DFT results

| Crystal | Symmetry | Method | Theoretical band-gap energy [eV] |
|---|---|---|---|
| Ba2PuRuO6 | Fm-3m | r2SCAN | 0.00 |
| Cr2Mn4Ga3N3 | C2/c | HSE06 | 0.00 |